Calculated properties

We ran DFT-r2SCAN on ScNiB2 (Pnma) (face: (1 0 0)) and found that its surface energy of the lowest termination of (100) is 2.28 J/m².

When HfZn (Pm-3m) (face: (1 0 0)) is calculated with DFT-r2SCAN, the surface energy of the lowest termination of (100) is 1.67 J/m² and the work function of the lowest termination of (100) is 4.25 eV.

When Cd2GeSiAs4 (I-4) (face: (1 0 0)) is calculated with r²SCAN+rVV10, the surface energy of the lowest termination of (100) is 0.81 J/m².

When Zr5N3 (C2/c) (face: (1 0 0)) is calculated with DFT-r2SCAN, the surface energy of the lowest termination of (100) is 2.15 J/m².

We ran DFT-PBEsol on tantalum monoxide (Pm-3m) (face: (1 0 0)) and found that its surface energy of the lowest termination of (100) is 0.70 J/m² and its work function of the lowest termination of (100) is 3.00 eV.

When Sr2Nb5O9 (P4/mmm) (face: (1 0 0)) is calculated with DFT-r2SCAN, the surface energy of the lowest termination of (100) is 0.83 J/m².

When Sc3Si5 (P-62m) (face: (1 0 0)) is calculated with r²SCAN+rVV10, the surface energy of the lowest termination of (100) is 1.01 J/m² and the work function of the lowest termination of (100) is 4.56 eV.

When K3Pt4In4 (I-43m) (face: (1 0 0)) is calculated with DFT-r2SCAN, the surface energy of the lowest termination of (100) is 0.25 J/m² and the work function of the lowest termination of (100) is 2.00 eV.